At the DFT-LDA level, MoCoPt2 intermetallic (space group #63) (remark: doubtful: it includes the strain energy of another functional's geometry) shows a formation energy of -0.2 eV/atom. At the BEEF-vdW level, Ag2ZnTiTe4 (silver zinc titanium telluride) (space group #82) shows a formation energy of -0.3 eV/atom. At the DFT-LDA level, PbZnS2 (lead zinc sulfide) (space group #166) shows a formation energy of -0.6 eV/atom. At the r²SCAN level, K4NiP2S8 (space group P-1) shows a formation energy of -1.0 eV/atom. At the HSE06+D3(BJ) level, ZrSn4S5Se5 (space group #156) (remark: doubtful: it includes the strain energy of another functional's geometry) shows a formation energy of -0.7 eV/atom. At the GGA-PBEsol level, Cs2NaInI4 (cesium sodium indium iodide) (space group #10) shows a formation energy of -1.3 eV/atom. At the HSE level, HfZr4TiN6 (space group P4mm) (remark: doubtful: it includes the strain energy of another functional's geometry) shows a formation energy of -1.8 eV/atom. According to TM, Be2Si2Bi3Sb (space group #5) has a formation energy of 0.3 eV/atom. At the PET-OMat-S (machine-learned potential) level, AuSnBi intermetallic (space group #156) shows a formation energy of -0.1 eV/atom. At the PET-OMat-S (machine-learned potential) level, In5Sb3S3 (space group #25) shows a formation energy of -0.3 eV/atom. According to r²SCAN, HfTaNb intermetallic (space group #107) has a formation energy of 0.1 eV/atom. According to HSE, NbTaW2Mo4 intermetallic (space group #123) (remark: doubtful: it includes the strain energy of another functional's geometry) has a formation energy of -0.1 eV/atom. According to PET-MAD-S 1.6 (machine-learned potential), BaPdCdGa (space group R3m) has a formation energy of -0.5 eV/atom. At the MACE-MPA-0 (machine-learned potential) level, ScRhPtPd intermetallic (space group #47) shows a formation energy of -0.8 eV/atom. At the GGA-PBEsol level, CsZnAgSe2 (space group Cmme) shows a formation energy of -0.7 eV/atom. According to PET-OMAD-S (machine-learned potential), IrCuGa4 intermetallic (space group #123) has a formation energy of -0.2 eV/atom.